Calculated properties

Cu2SiSe3 (No. 44) by DFT-r2SCAN (remark: without LO-TO splitting) → highest Γ-point phonon frequency 427 1/cm